DFT results

Crystal; Symmetry; Case; Method; Remark; Result
amorphous InGaZnO4; -; "O atom (bonded to 1 In, 2 Ga and 1 Zn; 3.01 Å from the defect) at an O vacancy holding one H (charge -1; as H on metal; the missing O was bonded to 1 In and 3 Zn; nearest metals In at 1.4 Å, Zn at 2.2 Å, Zn at 2.4 Å, Zn at 3.0 Å and In at 3.2 Å)"; HSE06 on r²SCAN geometries; "such values missed their lab check; a learned potential made the glass; metals trap two of the electrons, and in HSE06 such forms are almost never as stable as charge +1; includes a lasting rearrangement of the glass"; ¹⁷O quadrupolar coupling constant C_Q -1.52 MHz
β-Si3N4(0001) with 6.0 NH2 and 6.0 NH per nm²; -; "etch step (*N)2Si(OH)2 + HCOOH(g) → (*N)Si(OCHO)(OH)2 + *NH (HCOOH breaking the Si-N back bond; once the site has reacted with 1 H2O; the site also has a dative bond to *NH2), 1.50 nm² cell"; transition-state theory on HSE06-D3(BJ)//r²SCAN+rVV10; r2SCAN+rVV10 missed its lab check on barriers; "log10 of the reaction rate per free site (s⁻¹) from the gas at 1 Torr and 250 °C -22.2; log10 of the reaction rate per free site (s⁻¹) from the gas at 1 Torr and 600 °C -13.0; log10 of the unimolecular rate constant in s⁻¹ at 25 °C, adsorbed state to transition state -39.6; log10 of the unimolecular rate constant in s⁻¹ at 250 °C, adsorbed state to transition state -17.6; log10 of the unimolecular rate constant in s⁻¹ at 600 °C, adsorbed state to transition state -5.9"
polar orthorhombic (Pca21) Hf0.5Zr0.5O2 with Ga on 6.25% of the cation sites, Sc on 6.25% of the cation sites and compensating vacancies on 3.12% of the O sites; -; stress-free, one quasi-random Hf14Zr14Ga2Sc2O62 cell, single domain, axis 1 the long one and 3 along the polarization as counted from fluorite; HSE06; "not checked against measurements; the polar phase is strongly distorted; a more distorted form of the stress-free polar phase is lower"; "e33 piezoelectric coefficient -1.42 C/m²; e31 piezoelectric coefficient -1.83 C/m²; e32 piezoelectric coefficient -1.53 C/m²; e15 piezoelectric coefficient -0.24 C/m²; e24 piezoelectric coefficient 0.50 C/m²"
monoclinic HfO2; P21/c; N on O's site next to Ti on Hf's site, in its lowest form at each charge; DD-r²SCAN; "its two charges lie on unlike sites or axes; not checked against measurements"; "E(+2/-1) - E_VBM 2.33 eV; dε(+2/-1)/dP, referenced to the VBM 3 meV/GPa; pressure coefficient of the (+2/-1) transition level relative to the conduction band, as depth below the CBM 5 meV/GPa"
3-atom silver nucleus on α-cristobalite SiO2(101) bearing 4.9 single (non-geminal) silanols per nm²; -; most stable cluster geometry obtained, surface reaction not included; rev-vdW-DF2; the same calculation in r2SCAN+rVV10 missed its lab check; "average adatom–adatom binding energy per atom of the cluster, isolated-adatom reference (positive = attractive) 0.96 eV; dissociation energy for loss of one atom as an isolated adatom 0.85 eV; excess energy per atom relative to the bulk metal 1.58 eV; binding energy per atom relative to free atoms (positive = bound) 1.18 eV"
clean (110) facet of W; -; "reaction MoOCl4 → MoOCl3* + Cl* at a full inhibitor layer of butanal (bound by butanal → C4H7O* + ½ H2; 4.0 per nm²), less one molecule per cell,, 1.48 nm² periodic slab model"; r²SCAN+rVV10; "not checked against measurements; the inhibitors move aside, over an unknown barrier"; final-state energy with products adsorbed, relative to reactants at infinite separation -4.20 eV
4H-SiC; -; Ti-for-C substitution (Ti_C), 4H structure, Ti relaxed to an interstitial-like position next to the vacant hexagonal carbon site, defect charge +2, 1×10²⁰ defects per cm³, excluding scattering by free carriers, mean over crystal directions; r²SCAN + T-matrix and Boltzmann transport; "this method missed its lab check on dopants that give free carriers; the defect's scattering is probably a little low"; "phonon thermal conductivity degradation (T = 300 K) 63 %; 300 K thermal resistivity rise due to defects 4.0 m K/kW"
uncovered (111) face of copper; -; C atom (bonded to 2 O and C) of intact adsorbed acetic acid, areal coverage of 1.14 per square nanometer; r²SCAN on r²SCAN+rVV10 geometries; -; "Bader charge on C in the ground state 1.59 e; q_Bader(C) with the core hole (hole charge included) 0.35 e; change in adsorbate Bader electron population from the ground state to the core-hole state (overestimates electron transfer) 0.93"